{"compound": "SrZrNi₁₀", "space_group": "Pmmm, orthorhombic", "method": "DFT-r2SCAN", "average Bader volume of Sr [Å3]": 16.0, "average Bader volume of Zr [Å3]": 13.6, "average Bader volume of Ni [Å3]": 13.0}
{"compound": "Sc₄SnN₂S", "space_group": "P6̄m2, hexagonal", "method": "DFT-r2SCAN", "average Bader volume of Sc [Å3]": 10.3, "average Bader volume of Sn [Å3]": 31.4, "average Bader volume of N [Å3]": 15.4, "average Bader volume of S [Å3]": 22.1}
{"compound": "AgSb₂F₁₁", "space_group": "I4/mcm, tetragonal", "method": "DFT-r2SCAN", "average Bader volume of Ag [Å3]": 20.5, "average Bader volume of Sb [Å3]": 8.3, "average Bader volume of F [Å3]": 15.1}
{"compound": "CsAgIn₂Cl₈", "space_group": "R3̄, rhombohedral", "method": "r²SCAN+rVV10", "average Bader volume of Cs [Å3]": 37.9, "average Bader volume of Ag [Å3]": 19.2, "average Bader volume of In [Å3]": 17.4, "average Bader volume of Cl [Å3]": 31.4}
{"compound": "Ni2Cu3Au2", "space_group": "C2/m", "method": "DFT-r2SCAN", "average Bader volume of Ni [Å3]": 11.1, "average Bader volume of Cu [Å3]": 11.1, "average Bader volume of Au [Å3]": 17.6}
{"compound": "Sc₁₁Pt₄Ga₉", "space_group": "Cmmm, orthorhombic", "method": "DFT-r2SCAN", "average Bader volume of Sc [Å3]": 11.6, "average Bader volume of Pt [Å3]": 25.2, "average Bader volume of Ga [Å3]": 24.0}
{"compound": "YZnTe₂", "space_group": "Amm2, orthorhombic", "method": "r²SCAN+rVV10", "average Bader volume of Y [Å3]": 16.2, "average Bader volume of Zn [Å3]": 17.2, "average Bader volume of Te [Å3]": 35.4}
{"compound": "MgFe₂NiC", "space_group": "P4/mmm, tetragonal", "method": "DFT-r2SCAN", "average Bader volume of Mg [Å3]": 5.4, "average Bader volume of Fe [Å3]": 14.0, "average Bader volume of Ni [Å3]": 14.5, "average Bader volume of C [Å3]": 9.4}
{"compound": "CoRh₅Ir₂", "space_group": "I4/mmm, tetragonal", "method": "DFT-r2SCAN", "average Bader volume of Co [Å3]": 10.3, "average Bader volume of Rh [Å3]": 13.8, "average Bader volume of Ir [Å3]": 14.7}
{"compound": "HfSnF₆", "space_group": "Fm3̄m, cubic", "method": "DFT-r2SCAN", "average Bader volume of Hf [Å3]": 9.8, "average Bader volume of Sn [Å3]": 20.7, "average Bader volume of F [Å3]": 17.7}
{"compound": "manganese(II) orthovanadate (Mn₃V₂O₈)", "space_group": "I4̄, tetragonal", "method": "r²SCAN+U", "average Bader volume of Mn [Å3]": 9.9, "average Bader volume of V [Å3]": 7.4, "average Bader volume of O [Å3]": 14.3}
{"compound": "Ba₃In₂Sn₉", "space_group": "Immm, orthorhombic", "method": "DFT-r2SCAN", "average Bader volume of Ba [Å3]": 29.7, "average Bader volume of In [Å3]": 28.0, "average Bader volume of Sn [Å3]": 33.5}
{"compound": "BiMnSbO₆", "space_group": "P4₂nm, tetragonal", "method": "r²SCAN+U", "average Bader volume of Bi [Å3]": 13.8, "average Bader volume of Mn [Å3]": 8.8, "average Bader volume of Sb [Å3]": 9.4, "average Bader volume of O [Å3]": 13.3}
{"compound": "vanadium monoantimonide (VSb)", "space_group": "Pnma, orthorhombic", "method": "DFT-r2SCAN", "average Bader volume of V [Å3]": 12.7, "average Bader volume of Sb [Å3]": 28.6}
{"compound": "Ti₃VSb₂(PO₄)₆", "space_group": "R3, rhombohedral", "method": "r²SCAN+U", "average Bader volume of Ti [Å3]": 7.8, "average Bader volume of V [Å3]": 10.4, "average Bader volume of Sb [Å3]": 20.2, "average Bader volume of P [Å3]": 2.9, "average Bader volume of O [Å3]": 15.9}
{"compound": "CeNi₂Sn₂", "space_group": "I4/mmm, tetragonal", "method": "DFT-r2SCAN", "average Bader volume of Ce [Å3]": 22.4, "average Bader volume of Ni [Å3]": 16.2, "average Bader volume of Sn [Å3]": 23.6}
{"compound": "orthorhombic NH₄MnF₃", "method": "r²SCAN+U", "average Bader volume of N [Å3]": 13.7, "average Bader volume of H [Å3]": 2.3, "average Bader volume of Mn [Å3]": 9.8, "average Bader volume of F [Å3]": 14.3}
{"compound": "YAu₆In₂", "space_group": "C2/m, monoclinic", "method": "DFT-r2SCAN", "average Bader volume of Y [Å3]": 13.7, "average Bader volume of Au [Å3]": 21.6, "average Bader volume of In [Å3]": 16.8}
{"compound": "BaCa₂Te₃", "space_group": "P3̄m1, trigonal", "method": "r²SCAN+rVV10", "average Bader volume of Ba [Å3]": 28.6, "average Bader volume of Ca [Å3]": 15.2, "average Bader volume of Te [Å3]": 51.3}
{"compound": "ZrTiNi₄", "space_group": "F4̄3m, cubic", "method": "DFT-r2SCAN", "average Bader volume of Zr [Å3]": 13.4, "average Bader volume of Ti [Å3]": 10.7, "average Bader volume of Ni [Å3]": 13.5}
{"compound": "SrNiSb", "space_group": "C2/m, monoclinic", "method": "r²SCAN+rVV10", "average Bader volume of Sr [Å3]": 20.6, "average Bader volume of Ni [Å3]": 17.9, "average Bader volume of Sb [Å3]": 36.7}
{"compound": "Sc₃Ru₂Cu", "space_group": "Cmmm, orthorhombic", "method": "DFT-r2SCAN", "average Bader volume of Sc [Å3]": 10.4, "average Bader volume of Ru [Å3]": 23.7, "average Bader volume of Cu [Å3]": 20.0}
{"compound": "Y₅In₂Bi₂", "space_group": "Cmce, orthorhombic", "method": "r²SCAN+rVV10", "average Bader volume of Y [Å3]": 18.6, "average Bader volume of In [Å3]": 38.8, "average Bader volume of Bi [Å3]": 45.8}
{"compound": "Cs₃MgF₅", "space_group": "I4/mcm, tetragonal", "method": "DFT-r2SCAN", "average Bader volume of Cs [Å3]": 34.5, "average Bader volume of Mg [Å3]": 5.0, "average Bader volume of F [Å3]": 18.3}
{"compound": "Hf₅ZnSb₃", "space_group": "P6₃/mcm, hexagonal", "method": "DFT-r2SCAN", "average Bader volume of Hf [Å3]": 16.1, "average Bader volume of Zn [Å3]": 18.5, "average Bader volume of Sb [Å3]": 27.8}
{"compound": "Mo₂Te₃S", "space_group": "P3m1, trigonal", "method": "r²SCAN+rVV10", "average Bader volume of Mo [Å3]": 15.2, "average Bader volume of Te [Å3]": 29.0, "average Bader volume of S [Å3]": 23.5}
{"compound": "barium hexafluoronickelate(IV) (BaNiF₆)", "space_group": "R3̄m, rhombohedral", "method": "r²SCAN+U", "average Bader volume of Ba [Å3]": 24.9, "average Bader volume of Ni [Å3]": 5.9, "average Bader volume of F [Å3]": 13.1}
{"compound": "FeTaO4", "space_group": "P2/c", "method": "r²SCAN+U", "average Bader volume of Fe [Å3]": 7.6, "average Bader volume of Ta [Å3]": 9.1, "average Bader volume of O [Å3]": 12.2}
{"compound": "NiPdCu₂", "space_group": "P4/mmm, tetragonal", "method": "DFT-r2SCAN", "average Bader volume of Ni [Å3]": 11.3, "average Bader volume of Pd [Å3]": 15.3, "average Bader volume of Cu [Å3]": 11.1}
{"compound": "Pd₈GaAl₂", "space_group": "Immm, orthorhombic", "method": "DFT-r2SCAN", "average Bader volume of Pd [Å3]": 17.4, "average Bader volume of Ga [Å3]": 11.7, "average Bader volume of Al [Å3]": 6.0}
{"compound": "Y4TlIn3", "space_group": "P4/mmm", "method": "DFT-r2SCAN", "average Bader volume of Y [Å3]": 18.6, "average Bader volume of Tl [Å3]": 35.1, "average Bader volume of In [Å3]": 34.5}
{"compound": "K₃YU₂Se₆", "space_group": "C2/m, monoclinic", "method": "r²SCAN+rVV10", "average Bader volume of K [Å3]": 21.4, "average Bader volume of Y [Å3]": 15.6, "average Bader volume of U [Å3]": 22.9, "average Bader volume of Se [Å3]": 38.8}